DFT results

## Au3TaSSe3 (R3m, rhombohedral)
LDA results
remark: doubtful
average ε∞: 8.879
polarization-averaged long-wavelength refractive index: 2.980

## Hg3S2Se (P-4m2, tetragonal)
PET-OMat-S (machine-learned potential) results
atomic volume: 28.2 Å^3/atom

## Hg7Sn (Fm-3m, cubic)
PBEsol results
incompressibility: 43 GPa

## Rb2TiCl4Br2 (I4/mmm), +2.4% biaxial strain in the (001) plane, other dimensions held
r2SCAN+rVV10 results
calculated lowest direct band-gap energy E_dir: 2.033 eV

## Sc4BSe3 (Cmmm, orthorhombic)
PBEsol results
Debye temperature derived from elastic moduli: 448.0 K

## Sc3RhZn2 (P4/mmm, tetragonal)
PBEsol results
mean density of states in a window of roughly ±0.2 eV centred on EF: 0.754 states/eV per atom

## WPtAl (P4/nmm, tetragonal)
r2SCAN results
mass density: 14.79 g cm⁻³
average nearest-neighbour interatomic distance: 2.723 Å
cell parameter a: 2.750 Å
unit cell dimension c: 12.06 Å
mean bond length between the Al site and its 12 nearest neighbours: 2.772 Å

## AgCu2I4 (I-4, tetragonal)
PET-OMat-S (machine-learned potential) results
heat of formation: -0.31 eV/atom

## KRbLiVTe4 (I-4, tetragonal)
PBEsol results
heat of formation: -0.60 eV/atom

## Sr3CaF8 (I4/mmm)
r2SCAN+D3(BJ)-ATM results
heat of formation: -4.27 eV/atom

## BaNdN (P4/nmm, tetragonal)
HSE06 results
net magnetization: 1.02 μ_B/atom

## Ge3Si2 (R-3m, rhombohedral), +3% isotropic strain within the (0001) plane
PET-OMAD-S (machine-learned potential) results
min. optical phonon freq. at Γ (imag. as negative): 50.82 1/cm